Computed values

[GGA-PBEsol] Mg3Pb5S8 in Amm2, neutral sulfur vacancy (site 6 of 6), 32-atom supercell, referenced to the pure elements: defect formation enthalpy ΔH_f = 2.55 eV
[HSE] ScTiCu4Al2 in Fddd, neutral Ti-on-Al antisite, 32-atom cell, from the pure elements (remark: doubtful: it includes the strain energy of another functional's geometry): defect formation enthalpy ΔH_f = 2.20 eV
[MACE-MPA-0 (machine-learned potential)] AsCsZn in P-6m2, neutral arsenic self-interstitial, 36-atom supercell, referenced to the pure elements: defect formation enthalpy ΔH_f = 0.90 eV
[GGA-PBEsol] AgCa2Pd3Sb4 in P-4m2, neutral antimony vacancy (site 1 of 3), 30-atom supercell, referenced to the pure elements: defect formation enthalpy ΔH_f = 1.18 eV